Relaxed structures from a DFT study of Mg on Al's site next to interstitial H in LaAlO3 (R-3c)

They can include metastable forms and reference structures, such as a clean host or a free molecule. Learned potentials proposed many of the starting structures, and made any amorphous part.

A periodic cell (Al31HLa32MgO96, charge -2), relaxed in DD-r2SCAN (22.6% exact exchange):
161
Lattice="0 0 -13.0462 0 -12.3347 4.3487 -10.6821 6.1673 4.3487" pbc="T T T"
La -0.006 -3.076 -11.951
Al -2.658 -1.535 -10.87
O -1.201 -2.23 -9.865
O -3.835 -2.427 -9.793
O -0.093 -4.67 -9.723
La -2.703 -4.625 -9.745
O -2.743 -0.011 -9.729
Al -2.65 -7.732 -8.686
Al -8.025 1.578 -8.687
Mg -5.302 -3.059 -8.63
O -5.553 -1.188 -7.84
O -3.989 -4.327 -7.7
O -7.976 3.199 -7.713
O -1.408 -8.627 -7.575
O -2.416 -6.255 -7.587
O -1.401 -3.722 -7.61
La -7.962 -1.528 -7.623
La -2.648 -1.503 -7.618
O -4.083 0.979 -7.585
La -5.363 3.094 -7.608
O -6.808 -3.713 -7.531
O -1.412 0.751 -7.53
O -9.454 5.355 -7.531
O -6.818 0.916 -7.445
H -4.252 -2.46 -6.928
Al -2.647 -4.68 -6.523
Al -8.02 -4.623 -6.508
Al -5.373 0.056 -6.528
O -3.917 -9.952 -5.502
O -6.603 -5.36 -5.468
O -1.218 -5.327 -5.48
O -9.266 -0.708 -5.498
O -3.929 -0.664 -5.483
La -0.003 -12.328 -5.434
O -1.241 -10.163 -5.428
O -5.442 -7.76 -5.364
O -0.1 -7.757 -5.371
La -2.66 -7.719 -5.445
O -3.892 -5.576 -5.393
La -10.675 -3.083 -5.435
La -5.351 -3.109 -5.399
La -0.019 -3.087 -5.438
O -6.608 -0.895 -5.423
O -1.247 -0.912 -5.428
La -8.02 1.548 -5.423
La -2.679 1.542 -5.434
O -9.25 3.707 -5.42
O -2.727 -3.166 -5.342
O -8.138 -3.138 -5.328
O -5.432 1.509 -5.332
Al -2.679 -1.544 -4.358
Al -2.672 -10.772 -4.344
Al -5.335 -6.178 -4.338
Al -8.015 -1.535 -4.346
Al -10.681 3.083 -4.346
La -0.002 -9.251 -3.253
O -2.563 -9.185 -3.33
O -1.422 -6.779 -3.256
O -10.565 -4.59 -3.325
La -8.012 -4.625 -3.259
O -5.231 -4.596 -3.294
La -2.668 -4.622 -3.267
O -4.09 -2.162 -3.253
La -10.669 0.004 -3.26
La -5.34 0.001 -3.276
O -2.57 0.046 -3.32
O -7.911 0.055 -3.322
O -6.773 2.487 -3.252
O -10.582 4.676 -3.316
O -4.102 -7.01 -3.179
O -6.763 -6.784 -3.247
O -6.763 -2.365 -3.183
O -1.425 -2.361 -3.185
O -9.43 -2.151 -3.247
O -4.1 2.249 -3.184
O -9.437 2.254 -3.185
Al -8.024 -7.697 -2.175
Al -2.673 -7.707 -2.173
Al -10.678 -3.093 -2.178
Al -5.338 -3.084 -2.156
Al -0.003 -3.079 -2.173
Al -8.011 1.546 -2.168
Al -2.671 1.542 -2.173
O -6.59 -8.415 -1.155
O -9.262 -3.802 -1.167
O -6.572 0.845 -1.17
O -3.917 -8.631 -1.079
O -1.253 -8.415 -1.15
La -5.337 -6.161 -1.084
O -6.593 -4.006 -1.09
O -1.245 -4.008 -1.09
O -3.91 -3.789 -1.15
La -8.002 -1.551 -1.088
La -2.676 -1.55 -1.085
O -9.245 0.608 -1.078
O -3.911 0.614 -1.083
La -5.336 3.077 -1.084
O -0.102 -10.834 -1.011
O -8.126 -6.21 -1.032
O -2.767 -6.213 -1.024
O -5.439 -1.586 -1.02
O -0.1 -1.589 -1.012
O -8.131 3.027 -1.008
Al -5.341 -9.245 0.008
Al -0.001 -9.245 0.004
Al -8.019 -4.627 -0.008
Al -2.67 -4.624 0.004
Al -10.679 0.003 0.006
Al -5.345 0 -0.008
Al -8.022 4.625 -0.004
O -5.226 -7.667 1.026
O -7.957 -3.032 0.979
O -2.559 -3.034 1.011
O -10.58 1.599 1.021
O -5.248 1.598 1.007
La -0.002 -12.324 1.081
O -1.432 -9.865 1.088
La -8.025 -7.696 1.093
La -2.664 -7.696 1.095
O -6.782 -5.491 1.108
O -1.423 -5.466 1.141
O -4.089 -5.259 1.073
O -9.439 -5.245 1.084
O -4.102 -0.831 1.148
O -6.793 -0.594 1.05
O -1.433 -0.612 1.077
La -2.68 1.54 1.093
La -8.019 1.555 1.09
O -9.442 4.017 1.092
La -5.349 -3.088 1.156
O -9.447 -0.817 1.168
O -6.777 3.784 1.151
Al -10.674 -6.153 2.184
Al -5.349 -6.181 2.163
Al -0.003 -6.166 2.172
Al -8.026 -1.535 2.158
Al -5.344 3.085 2.175
O -6.651 -2.271 3.085
O -1.242 -11.494 3.197
O -6.602 -7.132 3.24
O -9.261 -6.874 3.197
O -3.908 -6.873 3.226
O -5.505 -4.725 3.233
La -5.354 -0.011 3.245
O -9.263 2.373 3.183
O -2.78 -9.299 3.319
O -1.244 -7.106 3.251
La -7.958 -4.587 3.279
O -9.282 -2.454 3.255
La -10.68 -0.001 3.277
O -8.091 -0.031 3.35
O -6.599 2.182 3.26
Al -0.002 -12.332 4.35
O -4.088 -8.346 5.439
La -5.357 -6.168 5.417
O -7.923 -6.123 5.365
O -10.6 -1.49 5.366
O -9.455 0.938 5.427
O -9.455 -3.915 5.513
La -8.008 -7.703 7.606
O -9.265 -5.556 7.606

A periodic cell (Al31HLa32MgO96), relaxed in r2SCAN:
161
Lattice="0 0 -13.1111 0 -12.3986 4.3704 -10.7375 6.1993 4.3704" pbc="T T T"
O -1.404 -0.589 -11.971
Al -5.371 3.091 -10.917
O -1.23 -7.128 -9.831
La -2.567 -4.676 -9.795
O -0.124 -4.672 -9.797
O -1.269 -2.223 -9.83
La -5.369 0.013 -9.834
O -2.862 -0.04 -9.79
La -0.004 -0.007 -9.839
Al -2.667 -7.755 -8.725
Al -5.355 -3.034 -8.708
Al -2.688 1.546 -8.739
O -5.179 -1.515 -7.673
La -10.723 3.108 -7.656
O -7.892 3.112 -7.673
O -9.464 5.298 -7.659
O -1.412 -8.659 -7.64
O -4.094 -8.382 -7.608
La -5.357 -6.235 -7.64
O -2.484 -6.192 -7.633
O -4.089 -3.999 -7.646
O -6.768 -3.722 -7.644
O -1.396 -3.732 -7.619
La -2.667 -1.552 -7.645
O -6.788 0.642 -7.645
O -1.433 0.65 -7.634
O -9.466 0.923 -7.633
O -4.104 0.947 -7.617
Al -0.004 -9.306 -6.557
Al -10.716 -0.01 -6.555
Al -5.368 0.003 -6.553
Al -0.014 -0.003 -6.559
Al -8.055 4.649 -6.56
Al -2.681 -4.654 -6.542
O -1.271 -10.251 -5.494
O -3.956 -9.97 -5.468
La -2.69 -7.753 -5.455
O -3.96 -5.58 -5.483
O -6.638 -5.312 -5.472
La -10.731 -3.109 -5.461
La -5.365 -3.112 -5.462
La -0.004 -3.106 -5.453
O -6.627 -0.947 -5.491
O -1.274 -0.933 -5.484
O -9.299 -0.661 -5.48
O -3.949 -0.648 -5.465
La -2.681 1.541 -5.464
La -8.056 1.551 -5.463
O -9.325 3.729 -5.484
O -5.522 -7.769 -5.431
O -0.182 -7.771 -5.426
O -1.274 -5.298 -5.439
O -8.213 -3.126 -5.443
O -2.85 -3.118 -5.439
O -5.557 1.517 -5.434
Al -10.736 -6.198 -4.368
Al -5.368 -6.2 -4.365
Al -0.006 -6.195 -4.358
Al -8.045 -1.552 -4.38
Al -2.684 -1.552 -4.371
Al -10.718 3.107 -4.361
Al -5.359 3.073 -4.393
La -5.369 -9.293 -3.275
O -2.501 -9.266 -3.331
La -0.01 -9.289 -3.282
O -4.096 -7.08 -3.263
O -6.779 -6.822 -3.256
La -8.052 -4.651 -3.284
O -10.555 -4.626 -3.312
O -5.212 -4.628 -3.308
La -2.692 -4.648 -3.264
O -1.418 -2.455 -3.272
O -6.786 -2.443 -3.28
O -9.467 -2.164 -3.257
O -4.103 -2.171 -3.267
La -10.72 -0.004 -3.261
O -7.887 0.019 -3.309
La -5.368 0.001 -3.285
O -2.505 0.004 -3.294
O -9.458 2.212 -3.27
O -4.085 2.165 -3.294
O -10.578 4.669 -3.304
O -1.419 -6.798 -3.219
O -6.781 2.483 -3.245
Al -2.695 -7.752 -2.173
Al -5.371 -3.097 -2.208
Al -0.003 -3.105 -2.183
Al -2.682 1.543 -2.187
Al -8.054 1.551 -2.183
O -3.952 -8.737 -1.171
O -0.154 -10.867 -1.066
O -6.648 -8.41 -1.108
O -1.277 -8.405 -1.09
O -8.238 -6.206 -1.099
La -5.395 -6.201 -1.072
La -0.006 -6.2 -1.085
O -1.276 -4.059 -1.127
O -6.646 -4.007 -1.121
O -9.329 -3.744 -1.101
O -3.959 -3.739 -1.104
O -5.535 -1.555 -1.081
O -0.18 -1.576 -1.058
La -8.075 -1.545 -1.108
La -2.673 -1.54 -1.099
O -9.333 0.6 -1.127
O -3.957 0.627 -1.116
O -6.642 0.897 -1.098
La -5.368 3.099 -1.095
O -2.903 -6.23 -0.996
O -8.254 3.048 -1.037
Al -0.004 -9.297 0.002
Al -8.077 -4.647 -0.011
Al -2.694 -4.616 0.031
Al -5.37 0.027 -0.011
Al -8.066 4.632 0.015
O -5.137 -7.808 0.973
La -5.415 -2.988 0.98
O -2.454 -3.021 1.02
O -1.406 -9.925 1.118
La -2.682 -7.757 1.114
La -8.053 -7.747 1.098
O -6.875 -5.538 1.066
O -1.416 -5.534 1.125
O -9.51 -5.257 1.101
O -7.91 -3.066 1.063
O -9.475 -0.889 1.098
O -4.097 -0.876 1.088
O -6.78 -0.627 1.102
La -8.056 1.549 1.097
O -10.556 1.574 1.065
O -5.213 1.571 1.065
La -2.685 1.55 1.093
O -6.8 3.741 1.136
O -9.478 4.041 1.126
O -4.092 -5.082 1.214
Mg -5.399 -6.323 2.149
Al -2.682 -1.559 2.184
Al -8.061 -1.543 2.188
H -4.874 -4.576 2.635
La -8.11 -4.666 3.247
O -3.955 -2.519 3.228
O -1.27 -11.51 3.278
O -2.841 -9.323 3.301
O -6.691 -7.215 3.303
O -9.337 -6.855 3.27
O -3.882 -6.853 3.337
O -5.549 -4.607 3.35
O -9.327 -2.48 3.256
O -6.636 -2.179 3.279
O -8.227 -0.012 3.295
O -6.635 2.162 3.269
O -9.324 2.449 3.277
La -8.052 4.648 3.278
Al -8.053 1.547 4.372
O -7.889 -6.178 5.435
O -10.573 -1.533 5.436
La -10.736 -6.197 5.466
O -9.462 -3.991 5.461
La -8.056 -1.552 5.459
Al -8.046 -4.654 6.544
O -9.327 -5.583 7.617

A periodic cell (Al31HLa32MgO96, charge -2), relaxed in r2SCAN:
161
Lattice="0 0 -13.1111 0 -12.3986 4.3704 -10.7375 6.1993 4.3704" pbc="T T T"
La -0.007 -3.091 -12.011
Al -2.672 -1.543 -10.925
O -1.2 -2.237 -9.921
O -0.101 -4.698 -9.765
La -2.717 -4.65 -9.792
O -3.847 -2.454 -9.844
O -2.767 -0.015 -9.772
Al -2.664 -7.772 -8.73
Mg -5.331 -3.076 -8.676
Al 0.001 -3.101 -8.738
Al -8.067 1.586 -8.73
O -5.568 -1.195 -7.881
O -8.008 3.219 -7.756
O -4.018 -4.347 -7.731
La -8.002 -1.535 -7.661
La -2.662 -1.51 -7.656
O -1.423 -8.675 -7.606
O -2.423 -6.281 -7.631
O -6.853 -3.719 -7.569
O -1.416 -3.73 -7.648
O -1.426 0.751 -7.562
O -4.11 0.997 -7.621
La -5.392 3.11 -7.646
O -9.511 5.377 -7.563
O -6.859 0.913 -7.478
H -4.271 -2.472 -6.959
Al -2.66 -4.703 -6.554
Al -5.4 0.057 -6.558
Al -8.062 -4.647 -6.541
La -0.002 -12.393 -5.462
O -1.241 -10.228 -5.456
O -3.93 -9.999 -5.534
La -2.673 -7.76 -5.472
O -6.629 -5.384 -5.502
O -1.217 -5.35 -5.513
La -10.73 -3.1 -5.462
La -0.018 -3.104 -5.465
O -6.636 -0.912 -5.452
O -1.248 -0.928 -5.455
O -9.306 -0.707 -5.531
O -3.943 -0.664 -5.516
La -2.692 1.549 -5.461
O -5.477 -7.804 -5.385
O -0.109 -7.802 -5.391
O -3.905 -5.616 -5.418
O -2.749 -3.186 -5.364
La -5.378 -3.125 -5.426
O -5.469 1.512 -5.353
La -8.061 1.555 -5.449
O -9.29 3.714 -5.447
O -8.189 -3.159 -5.349
Al -2.686 -10.828 -4.365
Al -5.363 -6.21 -4.36
Al -2.692 -1.552 -4.379
Al -8.056 -1.543 -4.368
O -2.566 -9.228 -3.354
La -0.002 -9.298 -3.269
O -6.805 -6.807 -3.263
O -1.437 -6.8 -3.272
O -10.611 -4.609 -3.349
La -8.054 -4.649 -3.276
O -5.251 -4.616 -3.316
La -2.683 -4.645 -3.282
O -4.117 -2.161 -3.269
O -9.486 -2.15 -3.262
La -10.724 0.005 -3.276
La -5.368 0.001 -3.292
O -7.944 0.059 -3.344
O -2.576 0.051 -3.342
O -6.815 2.513 -3.268
O -10.631 4.704 -3.338
O -4.132 -7.052 -3.188
O -6.804 -2.382 -3.195
O -1.439 -2.378 -3.196
O -9.493 2.261 -3.195
O -4.13 2.255 -3.194
Al -8.065 -7.737 -2.185
Al -2.686 -7.747 -2.184
Al -10.733 -3.109 -2.188
Al -5.366 -3.1 -2.167
Al -0.003 -3.095 -2.184
Al -8.052 1.554 -2.178
Al -2.685 1.55 -2.183
O -6.616 -8.454 -1.167
O -1.25 -8.453 -1.162
O -9.303 -3.818 -1.179
O -3.923 -3.804 -1.161
O -6.598 0.855 -1.182
O -3.929 -8.69 -1.085
La -5.364 -6.193 -1.09
O -6.621 -4.039 -1.096
O -1.244 -4.043 -1.096
La -8.043 -1.56 -1.094
La -2.69 -1.559 -1.09
O -9.285 0.598 -1.083
O -3.924 0.605 -1.088
La -5.363 3.091 -1.089
O -0.11 -10.895 -1.011
O -8.177 -6.246 -1.032
O -2.791 -6.249 -1.022
O -5.476 -1.599 -1.02
O -0.109 -1.602 -1.011
O -8.182 3.038 -1.006
Al -5.369 -9.293 0.008
Al 0 -9.293 0.005
Al -8.061 -4.651 -0.009
Al -2.683 -4.648 0.005
Al -10.734 0.003 0.006
Al -5.373 0 -0.008
Al -0.003 0.003 0.001
Al -8.063 4.649 -0.005
O -5.244 -7.702 1.025
O -7.99 -3.044 0.978
O -2.562 -3.044 1.009
O -10.626 1.612 1.019
O -5.267 1.609 1.008
La -0.003 -12.388 1.086
O -1.447 -9.903 1.093
La -8.068 -7.735 1.098
La -2.678 -7.735 1.1
O -6.824 -5.524 1.118
O -9.495 -5.26 1.089
O -4.117 -5.272 1.081
O -6.836 -0.585 1.054
O -1.448 -0.601 1.082
La -2.695 1.549 1.099
La -8.061 1.564 1.095
O -9.497 4.051 1.098
O -1.438 -5.499 1.153
La -5.378 -3.102 1.161
O -9.505 -0.826 1.181
O -4.132 -0.842 1.159
O -6.818 3.8 1.162
Al -10.729 -6.185 2.195
Al -5.377 -6.214 2.174
Al -0.003 -6.198 2.183
Al -8.067 -1.543 2.169
Al -5.371 3.101 2.187
O -6.676 -2.276 3.094
O -1.241 -11.548 3.206
O -9.302 -6.905 3.207
O -3.921 -6.903 3.237
O -9.303 2.39 3.193
O -2.802 -9.352 3.342
O -6.63 -7.182 3.254
O -1.244 -7.155 3.267
O -5.543 -4.755 3.257
La -7.999 -4.613 3.295
O -9.32 -2.48 3.273
La -10.734 -0.002 3.294
La -5.381 -0.011 3.261
O -6.626 2.182 3.276
O -8.139 -0.036 3.372
La -5.385 -6.2 5.444
O -7.957 -6.15 5.384
O -10.645 -1.493 5.387
O -4.115 -8.378 5.467
O -9.514 -3.942 5.547
O -9.511 0.955 5.454
La -8.048 -7.743 7.644
O -9.306 -5.599 7.643

A periodic cell (Al31HLa32MgO96, charge +1, net moment 1 μB), relaxed in HSEsol:
161
Lattice="0 0 -12.9794 0 -12.2856 4.3265 -10.6397 6.1428 4.3265" pbc="T T T"
O -1.397 -0.576 -11.856
La -2.67 1.523 -11.885
Al -5.326 3.061 -10.804
O -1.202 -7.085 -9.726
O -0.106 -4.629 -9.697
La -2.505 -4.539 -9.744
O -1.247 -2.201 -9.743
La -5.325 0.016 -9.73
O -2.833 -0.037 -9.691
La 0 -0.001 -9.74
Al -7.977 1.532 -8.651
Al -0.001 -12.276 -8.649
Al -2.613 -7.752 -8.64
Al -5.311 -3.005 -8.617
Al -2.663 1.531 -8.648
O -2.548 -6.123 -7.65
O -4.067 -3.949 -7.556
O -6.716 -3.688 -7.568
O -1.402 -3.692 -7.559
O -5.136 -1.496 -7.594
La -2.648 -1.517 -7.565
O -6.732 0.637 -7.558
O -9.384 0.924 -7.566
La -10.608 3.089 -7.591
O -7.82 3.09 -7.588
O -9.382 5.253 -7.574
O -1.409 -8.568 -7.54
O -4.061 -8.314 -7.542
La -5.349 -6.174 -7.528
O -1.424 0.647 -7.548
O -4.068 0.939 -7.542
Al -0.002 -9.221 -6.486
Al -2.687 -4.569 -6.479
Al -10.612 -0.011 -6.494
Al -5.317 0.007 -6.484
Al -0.01 -0.001 -6.491
O -1.281 -5.324 -5.498
O -1.258 -10.16 -5.432
O -3.918 -9.879 -5.413
O -5.471 -7.696 -5.376
La -2.675 -7.702 -5.372
O -0.17 -7.719 -5.361
O -3.917 -5.535 -5.432
O -6.576 -5.263 -5.416
La -10.609 -3.091 -5.413
O -8.129 -3.095 -5.385
La -5.325 -3.076 -5.399
O -2.809 -3.095 -5.368
La -0.004 -3.076 -5.406
O -6.555 -0.936 -5.422
O -1.251 -0.929 -5.422
O -9.201 -0.651 -5.438
O -3.903 -0.642 -5.414
La -7.974 1.541 -5.414
O -5.505 1.514 -5.383
La -2.655 1.524 -5.405
O -9.224 3.696 -5.417
Al -0.012 -6.154 -4.334
Al -5.32 -6.143 -4.316
Al -7.968 -1.538 -4.336
Al -2.657 -1.535 -4.32
Al -5.296 3.049 -4.327
Al -10.613 3.087 -4.317
O -2.484 -9.176 -3.297
O -10.464 -4.576 -3.278
O -5.162 -4.586 -3.272
La -10.582 -0.002 -3.255
O -7.831 0.025 -3.281
La -5.32 -0.004 -3.253
O -2.479 0.003 -3.256
O -4.053 2.118 -3.266
O -10.484 4.629 -3.271
La -5.321 -9.21 -3.233
La -0.005 -9.208 -3.249
O -4.065 -7.018 -3.223
O -6.718 -6.756 -3.219
O -1.421 -6.727 -3.208
La -7.98 -4.61 -3.244
La -2.672 -4.599 -3.223
O -6.733 -2.42 -3.234
O -1.419 -2.427 -3.225
O -9.389 -2.137 -3.233
O -4.073 -2.149 -3.236
O -9.383 2.194 -3.226
O -6.722 2.468 -3.211
La -7.99 4.611 -3.24
Al -7.977 -7.671 -2.159
Al -2.67 -7.676 -2.153
Al -5.323 -3.068 -2.179
Al -0.012 -3.072 -2.171
Al -7.984 1.537 -2.161
Al -2.662 1.531 -2.169
O -0.147 -10.77 -1.051
O -3.902 -8.646 -1.135
O -6.564 -8.305 -1.068
O -1.258 -8.319 -1.084
O -8.163 -6.146 -1.086
La -5.341 -6.137 -1.062
O -6.576 -3.976 -1.1
O -1.254 -4.024 -1.113
O -9.234 -3.711 -1.098
O -3.916 -3.708 -1.089
La -7.999 -1.536 -1.094
O -5.479 -1.542 -1.066
La -2.65 -1.521 -1.09
O -9.251 0.589 -1.119
O -3.918 0.627 -1.093
O -6.583 0.882 -1.093
La -5.349 3.03 -1.077
O -2.87 -6.168 -0.988
O -0.174 -1.556 -1.046
O -8.171 3.019 -1.025
Al -8.002 -4.606 -0.01
Al -2.662 -4.573 0.029
Al -5.323 0.02 -0.007
Al -7.993 4.587 0.019
O -5.024 -7.747 1.044
La -5.37 -2.955 0.978
O -2.425 -2.996 1.017
O -10.503 1.568 1.006
O -1.396 -9.83 1.099
La -2.607 -7.693 1.062
O -6.814 -5.503 1.059
O -1.401 -5.484 1.119
O -9.426 -5.206 1.086
O -7.838 -3.041 1.052
O -9.397 -0.871 1.098
O -4.062 -0.867 1.083
O -6.725 -0.624 1.085
La -7.992 1.53 1.088
O -5.177 1.55 1.061
O -6.754 3.7 1.142
O -9.406 4.003 1.102
O -4.045 -5.038 1.228
Mg -5.367 -6.239 2.138
Al -7.987 -1.529 2.166
Al -2.656 -1.53 2.157
H -4.809 -4.526 2.62
O -1.262 -11.384 3.247
O -2.848 -9.208 3.238
O -9.233 -6.795 3.225
La -8.037 -4.617 3.218
O -9.235 -2.462 3.224
O -3.913 -2.491 3.198
O -6.57 -2.155 3.242
La -10.634 0.004 3.244
O -6.57 2.142 3.25
O -9.236 2.419 3.221
La -7.984 4.605 3.249
O -6.59 -7.155 3.302
O -5.505 -4.558 3.315
O -8.146 -0.013 3.264
O -3.794 -6.664 3.437
Al -10.634 -3.072 4.325
La -10.637 -6.141 5.412
O -7.831 -6.124 5.387
O -9.381 -3.951 5.416
O -10.475 -1.514 5.371
La -7.978 -1.534 5.402
Al -7.977 -4.609 6.483
O -9.242 -5.526 7.549

A periodic cell (Al31HLa32MgO96), relaxed in HSEsol:
161
Lattice="0 0 -12.9794 0 -12.2856 4.3265 -10.6397 6.1428 4.3265" pbc="T T T"
O -1.39 -0.576 -11.843
Al -5.322 3.064 -10.807
O -1.22 -7.07 -9.738
La -2.546 -4.632 -9.695
O -0.131 -4.631 -9.696
O -1.259 -2.199 -9.727
La -5.32 0.013 -9.734
O -2.846 -0.041 -9.689
La -0.005 -0.007 -9.739
Al -2.663 1.532 -8.651
Al -2.643 -7.684 -8.637
Al -5.306 -3.009 -8.624
O -1.398 -8.585 -7.568
O -2.45 -6.135 -7.558
O -4.051 -3.968 -7.576
O -6.706 -3.681 -7.561
O -5.119 -1.5 -7.599
La -2.641 -1.537 -7.568
O -6.725 0.631 -7.573
O -1.418 0.64 -7.562
O -9.38 0.922 -7.55
La -10.623 3.08 -7.579
O -7.809 3.086 -7.598
O -9.377 5.245 -7.587
O -4.055 -8.298 -7.526
O -1.383 -3.691 -7.536
O -4.065 0.946 -7.534
Al -0.004 -9.221 -6.491
Al -2.657 -4.612 -6.476
Al -10.619 -0.009 -6.489
Al -5.319 0.002 -6.487
Al -0.013 -0.003 -6.493
Al -7.982 4.607 -6.494
O -1.261 -10.164 -5.444
O -3.921 -9.875 -5.409
O -5.483 -7.7 -5.375
La -2.667 -7.683 -5.4
O -0.19 -7.701 -5.37
O -3.925 -5.536 -5.435
O -6.579 -5.259 -5.412
O -1.264 -5.245 -5.379
La -10.634 -3.082 -5.405
O -8.149 -3.099 -5.386
La -5.317 -3.085 -5.408
O -2.836 -3.091 -5.382
La -0.006 -3.078 -5.398
O -6.568 -0.946 -5.443
O -1.264 -0.932 -5.436
O -9.216 -0.651 -5.421
O -3.914 -0.638 -5.405
La -7.985 1.537 -5.408
O -5.518 1.5 -5.377
La -2.656 1.526 -5.409
O -9.241 3.689 -5.435
Al -10.639 -6.142 -4.324
Al -5.319 -6.143 -4.322
Al -0.007 -6.138 -4.314
Al -7.972 -1.538 -4.336
Al -2.66 -1.538 -4.326
Al -5.31 3.045 -4.349
Al -10.621 3.078 -4.318
O -2.468 -9.179 -3.299
O -10.448 -4.583 -3.281
La -7.978 -4.608 -3.251
O -5.154 -4.584 -3.277
O -6.723 -2.425 -3.251
O -7.804 0.02 -3.278
La -5.319 0.001 -3.252
O -2.472 0.006 -3.264
O -4.047 2.141 -3.266
O -10.471 4.628 -3.273
La -5.32 -9.208 -3.242
La -0.008 -9.204 -3.248
O -4.057 -7.019 -3.234
O -6.715 -6.752 -3.216
O -1.405 -6.729 -3.179
La -2.668 -4.605 -3.231
O -1.405 -2.437 -3.244
O -9.38 -2.138 -3.218
O -4.064 -2.145 -3.227
La -10.621 -0.003 -3.229
O -9.371 2.187 -3.241
O -6.718 2.469 -3.205
Al -2.671 -7.681 -2.15
Al -5.323 -3.069 -2.184
Al -0.004 -3.077 -2.16
Al -7.981 1.537 -2.16
Al -2.657 1.529 -2.165
O -3.917 -8.666 -1.167
O -0.163 -10.77 -1.053
O -6.588 -8.329 -1.091
O -1.266 -8.324 -1.074
O -8.173 -6.151 -1.086
La -5.35 -6.145 -1.063
La -0.006 -6.144 -1.074
O -6.588 -3.977 -1.116
O -1.266 -4.03 -1.122
O -9.246 -3.705 -1.086
O -3.926 -3.702 -1.086
La -8.002 -1.532 -1.096
O -5.495 -1.541 -1.069
La -2.65 -1.527 -1.089
O -9.249 0.588 -1.121
O -3.922 0.614 -1.112
O -6.583 0.894 -1.083
La -5.32 3.069 -1.085
O -2.89 -6.175 -0.981
O -0.189 -1.563 -1.045
O -8.19 3.019 -1.024
Al -0.003 -9.213 0.002
Al -8.003 -4.604 -0.011
Al -2.67 -4.574 0.033
Al -5.321 0.027 -0.011
Al -7.994 4.589 0.014
O -5.076 -7.733 0.961
La -5.366 -2.957 0.973
O -2.42 -2.99 1.005
O -1.392 -9.828 1.114
La -7.981 -7.677 1.087
La -2.654 -7.688 1.103
O -6.809 -5.493 1.052
O -1.404 -5.488 1.11
O -9.421 -5.203 1.096
O -7.828 -3.037 1.05
O -9.388 -0.886 1.083
O -4.058 -0.87 1.073
O -6.717 -0.615 1.097
La -7.981 1.535 1.086
La -2.661 1.537 1.082
O -10.45 1.561 1.053
O -5.155 1.559 1.052
O -6.737 3.703 1.12
O -9.391 4.011 1.123
O -4.055 -5.02 1.22
Mg -5.35 -6.267 2.128
Al -7.988 -1.529 2.166
Al -2.657 -1.544 2.161
H -4.827 -4.54 2.596
O -1.26 -11.401 3.249
O -9.254 -6.789 3.242
La -8.033 -4.625 3.214
O -9.243 -2.465 3.217
O -3.92 -2.505 3.186
O -6.575 -2.154 3.249
O -6.576 2.135 3.23
O -9.24 2.431 3.249
La -7.979 4.605 3.244
O -2.826 -9.239 3.269
O -6.631 -7.157 3.261
O -3.849 -6.782 3.308
O -5.507 -4.567 3.312
O -8.162 -0.014 3.264
Al -7.98 1.533 4.328
La -5.307 -6.176 5.414
La -10.637 -6.139 5.411
O -7.805 -6.121 5.377
O -9.375 -3.96 5.402
O -10.466 -1.517 5.379
La -7.982 -1.538 5.405
Al -7.973 -4.612 6.478
O -9.244 -5.54 7.534
